Calculated properties

- Au₆PdHf (C2): HSE06 hybrid DFT calculated band-gap energy 0.00 eV
- CaMn2P2 (I4/mmm), spins ferromagnetic: DFT (PBEsol) ΔHf -0.86 eV atom⁻¹
- Pu₂O₂S (P3̄m1): PBEsol+U+SOC largest on-site spin moment 4.646 μ_B, magnitude of the largest atomic orbital magnetic moment 3.609 μ_B
- NiFe₃ (Pm3̄n): TM (remark: doubtful: it includes the strain energy of another functional's geometry) ΔHf 0.05 eV atom⁻¹
- Ir₇V (P6̄m2): DFT (PBEsol) lowest zone-center optical phonon frequency (negative if imaginary) 87.60 cm⁻¹
- HfZrN2 (C2/m): AM05 electronic DOS in a window of about ±0.4 eV centered on the Fermi energy 0.313 states/eV per atom
- Ga₂Hf₆C (P4/mmm): vdW-DF-cx (remark: doubtful: it includes the strain energy of another functional's geometry) ΔHf -0.41 eV atom⁻¹
- FeLuGe₂ (Cmcm): HSE06 hybrid DFT ΔHf -0.06 eV atom⁻¹